Computed values

compound	symmetry	theory	result
Y3Au2Al7	R-3m	r2SCAN	elastic constant (C11) 177 GPa; elastic constant (C12) 45.3 GPa; elastic constant (C13) 61.6 GPa; elastic constant (C33) 199 GPa; elastic constant (C44) 63.6 GPa; elastic constant (C14) -4.0 GPa
Mg8In2Ga	Immm	r2SCAN	elastic constant (C11) 78.2 GPa; elastic constant (C12) 32.8 GPa; elastic constant (C13) 19.7 GPa; elastic constant (C22) 64.2 GPa; elastic constant (C23) 42.7 GPa; elastic constant (C33) 66.9 GPa
Pd6Ga2As	P-62m	r2SCAN	elastic constant (C11) 212 GPa; elastic constant (C12) 148 GPa; elastic constant (C13) 151 GPa; elastic constant (C33) 163 GPa; elastic constant (C44) 77.5 GPa
CuAl	Pmma	r2SCAN	elastic constant (C44) 72.5 GPa; elastic constant (C55) 74.4 GPa; elastic constant (C66) 87.0 GPa
Sr3Ni4Al2	C2/m	r2SCAN	elastic constant (C11) 83.7 GPa; elastic constant (C12) 27.6 GPa; elastic constant (C13) 28.6 GPa; elastic constant (C22) 110 GPa; elastic constant (C23) 33.0 GPa; elastic constant (C33) 65.3 GPa
Sc4AgAu3	R-3m	r2SCAN	elastic constant (C11) 170 GPa; elastic constant (C12) 84.1 GPa; elastic constant (C13) 73.3 GPa; elastic constant (C33) 173 GPa; elastic constant (C44) 34.7 GPa; elastic constant (C14) -9.9 GPa
C12H20N14Ni	P-1	r²SCAN+rVV10	elastic constant (C45) -3.0 GPa; elastic constant (C46) -4.6 GPa; elastic constant (C56) 0.0 GPa
La3HfAs4	Cmmm	r²SCAN+rVV10	elastic constant (C44) 36.0 GPa; elastic constant (C55) 86.5 GPa; elastic constant (C66) 37.0 GPa
TaNb6	I4/mmm	r2SCAN	elastic constant (C11) 255 GPa; elastic constant (C12) 143 GPa; elastic constant (C13) 140 GPa; elastic constant (C33) 259 GPa; elastic constant (C44) 14.1 GPa; elastic constant (C66) 21.1 GPa
Sc3CrO6	R-3	r²SCAN+U	elastic constant (C11) 324 GPa; elastic constant (C12) 118 GPa; elastic constant (C13) 145 GPa; elastic constant (C33) 261 GPa; elastic constant (C44) 87.2 GPa; elastic constant (C14) -5.1 GPa
MnTi5N6	C2/m	r2SCAN	elastic constant (C44) 185 GPa; elastic constant (C55) 182 GPa; elastic constant (C66) 181 GPa; elastic constant (C15) -7.6 GPa; elastic constant (C25) 11.5 GPa; elastic constant (C35) -0.1 GPa
MnFe6Ga6	Immm	r2SCAN	elastic constant (C44) 44.3 GPa; elastic constant (C55) 80.3 GPa; elastic constant (C66) 45.5 GPa
C13H15NO4	P-1	r²SCAN+rVV10	elastic constant (C45) 1.9 GPa; elastic constant (C46) 0.7 GPa; elastic constant (C56) -1.9 GPa
Hf4S	P2/c	r2SCAN	elastic constant (C46) 26.2 GPa
BaSrGe3	Cmcm	r2SCAN	elastic constant (C11) 80.0 GPa; elastic constant (C12) 30.2 GPa; elastic constant (C13) 29.8 GPa; elastic constant (C22) 36.2 GPa; elastic constant (C23) 29.3 GPa; elastic constant (C33) 76.2 GPa
SrCuMg(PO4)2	P-1	r2SCAN	elastic constant (C44) 61.5 GPa; elastic constant (C55) 48.9 GPa; elastic constant (C66) 54.1 GPa; elastic constant (C14) 9.0 GPa; elastic constant (C15) 22.6 GPa; elastic constant (C16) 6.4 GPa